First-principles data

crystal, space group, case, theory, average DOS within approximately ±0.4 eV of the Fermi level [states/eV per atom]
Ni2AuIn2, P3m1, "Pt substituting for Au (6-fold site), 1 in 6", r²SCAN, 0.556
Sr2Ir2GaSi, P4mm, "neutral Ir-on-Ga antisite, 24-atom cell", AM05, 0.459